DFT results

With r2SCAN, we obtain for a neutral vacancy on the silver sublattice (VAg) (11-fold site) in Ag3Au2La4 (P-3m1, trigonal) (36-atom cell, chemical potentials of the pure elements) (remark: doubtful: it includes the strain energy of another functional's geometry) a defect formation energy of 0.5 eV.
With r2SCAN, we obtain for neutral carbon at an interstitial site (C_i) in Pd8MgCa3 (Cm, monoclinic) (36-atom cell, chemical potentials of the pure elements) (remark: doubtful) a defect formation energy of 1.9 eV.